DFT results

formula, symmetry, case, functional, remark, result
ZrTe3, #11, "substitutional titanium impurity at the zirconium site (Ti_Zr), 1 in every 8 substituted", optB86b-vdW, doubtful: it includes the strain energy of another functional's geometry, ΔE_sub 0.91 eV
CdPbP2, I-42d, -, PBEsol, -, stiffness matrix element C44 34.35 GPa; maximum zone-centre vibrational frequency of the computational cell 306.6 cm-1; Poisson's ratio from the Hill-averaged bulk and shear moduli 0.308; longitudinal wave speed cL in a polycrystal 3.892 km s⁻¹; polycrystalline transverse sound velocity 2.049 km s⁻¹; Debye temperature derived from elastic moduli 228.6 K
NiLaO6At, #149, "substitutional zirconium impurity at the lanthanum site (Zr_La), 1 in every 6 substituted", LDA, "doubtful: the moment doesn't fit the electron count, so bands are partly filled on this k-mesh", net magnetic moment of the simulation cell (spin only) 0.882 Bohr magnetons; largest atomic spin magnetic moment 0.097 Bohr magnetons
Mo2WSe3Te3, #8, -, rev-vdW-DF2, -, average volume per atom 23.1 Å^3/atom
HfTiAsP, P-3m1, -, PBEsol, -, stiffness matrix element C33 246.2 GPa; stiffness matrix element C44 138.3 GPa; Poisson's ratio from the Hill-averaged bulk and shear moduli 0.250; longitudinal wave speed cL in a polycrystal 5.630 km s⁻¹; polycrystalline transverse sound velocity 3.252 km s⁻¹; Debye temperature derived from elastic moduli 417.8 K
ordered Sn0.75Ge0.25SSe, -, two-dimensional structure, PBEsol, -, IP 5.90 eV
AlZn2SrSi, #107, "(100) slab, 6.4 Å thick film", PBEsol, -, surface energy 1.05 J/m^2
SnPd2Ag3, #5, -, PBEsol, -, longitudinal wave speed cL in a polycrystal 4.120 km s⁻¹; polycrystalline transverse sound velocity 1.844 km s⁻¹; Debye temperature derived from elastic moduli 243.0 K